{"formula": "Ti4Hf2C3N3", "sg": "P1", "case": "neutral H_i, 24-atom supercell, referenced to the pure elements", "xc": "PET-OMat-S (machine-learned potential)", "formation energy [eV]": 1.3}